Compound, Space group, Theory, Remark, Highest zone-center phonon [cm-1]
Co2NiCu, R3m, EAM (force field), without LO-TO splitting, 311